DFT results

## delafossite CuO2Rh in R-3m, neutral O vacancy, +3% biaxial strain in the (0001) plane, 28-atom supercell
PBEsol results
mean outward shift of the defect site's first shell of neighbours: -0.195 Å
largest shift of a host atom: 0.419 Å

## β-Si3N4 in P63/m, neutral N vacancy (site 2 of 2), 28-atom cell
PBEsol results
calculated widest gap near the Fermi level: 2.277 eV
calculated gap between filled and empty levels: 0.000 eV
measured: undoped Si3N4 (amorphous): band gap 5.0 eV (stoichiometric)

## HfWN2 in Pmm2
PBEsol results
density of states within about 0.4 eV of the Fermi level: 0.075 states/eV per atom

## SZr in P4/nmm
PW91 results
remark: doubtful: it includes the strain energy of another functional's geometry
formation energy: -1.47 eV/atom

## Ga2SeTe, Sb substitutional on Te in a sheet, +0.5% in-plane biaxial strain, 11.1% Sb doping
PBE results
remark: doubtful
work function: 5.58 eV

## MoNTa in P4/nmm, (100) surface plane, 6.2 Å slab
PBEsol results
remark: doubtful: it includes the strain energy of another functional's geometry
surface energy: 3.45 J/m2

## alpha′-Ga2S3 in Cc, (010) surface plane, 9.8 Å slab
HSE06@PBE results
calculated band gap: 2.81 eV
measured: bulk Ga2S3 (Cc): band gap 3.4 eV

## Li3Ag in P63/mmc, (0001) surface, 7.0 Å film
RPBE results
calculated band gap: 0.00 eV

## AlInPSb in R3m, neutral In vacancy, 28-atom supercell, elemental reference states
WC results
remark: doubtful: it includes the strain energy of another functional's geometry
formation energy: 3.76 eV

## CdPbTi2 in I4/mmm, neutral Pb vacancy, 32-atom supercell, elemental reference states
SevenNet-l3i5 (machine-learned potential) results
formation energy: 1.59 eV

## SrIn2P2 in P63/mmc, (11-20) surface, 6.2 Å film
PBE results
surface energy: 0.77 J/m2

## CrFeO3 in R-3
r²SCAN+rVV10 results
largest spin moment on one atom: 3.766 μB

## NiCu in Pm-3m, (110) surface, 5.9 Å film
PBEsol results
remark: doubtful
density of states within about 0.2 eV of the Fermi level: 1.539 states/eV per atom
largest spin moment on one atom: 0.003 μB
spin polarisation near the Fermi level: -66.21 %

## AlAs2Ga3P2 in Pm
PBE+D3 results
calculated band gap: 0.95 eV

## InGaSSe in R3m, sheet, 2 layers
PBE0@PBE results
calculated band gap: 2.57 eV

## B82-Zr2Al in P63/mmc
PBEsol results
lattice constant a: 4.861 Å
lattice constant c: 5.862 Å
measured: a = 4.882, c = 5.918 Å (C7)

## ferroelectric LiO3Ta, (11-20) surface plane, 10.3 Å slab
PBE results
ionization potential: 6.67 eV

## CeTe, (110) film, about 8 Å thick, with Bi for the outermost Ce
LDA results
work function: 4.42 eV

## C2Ge3Si3 in P3m1, neutral C vacancy (next to 3 Ge and 1 Si), 32-atom supercell, elemental reference states
PET-OMat-S (machine-learned potential) results
formation energy: 0.16 eV

## CsGaS2-mC16 in C2/c, (001) surface plane, 5.5 Å slab
PBEsol results
remark: doubtful: it includes the strain energy of another functional's geometry
surface energy: 0.41 J/m2

## C5Mo4Ti4 in Cm, neutral Ti vacancy (site 1 of 3), 26 atoms per supercell
PBE results
density of states within about 0.4 eV of the Fermi level: 0.557 states/eV per atom

## Ge in Ia-3
PBE results
density of states within about 0.4 eV of the Fermi level: 0.215 states/eV per atom

## NaNdS2 in R-3m, (11-20) surface, 4.1 Å film
PBE results
mean distance to the nearest neighbour: 2.658 Å
distance between the film's outermost nuclei: 2.043 Å
shortest distance between two atoms: 2.634 Å

## Ge2S5SbSc in P3m1, freestanding sheet, 2-layer
r²SCAN+rVV10 results
cleavage energy: 0.44 J/m2